Computed values

| Compound | Symmetry | System | Functional | Remark | Lattice thermal conductivity at 300 K (1e17 defects/cm³) [W/(m K)] | Lattice thermal conductivity at 300 K (1e18 defects/cm³) [W/(m K)] | Lattice thermal conductivity at 300 K (1e19 defects/cm³) [W/(m K)] | Lattice thermal conductivity at 300 K (1e20 defects/cm³) [W/(m K)] |
|---|---|---|---|---|---|---|---|---|
| 4H-SiC | P63mc | point defect Mo(i), 4H polytype, neutral charge state, directionally averaged | HSE06 (partly with r2SCAN force constants) + T-matrix and Boltzmann transport | the same calculation in r2SCAN missed its lab check; from a small supercell, whose images affect the defect strongly | 469 | 448 | 334 | 153 |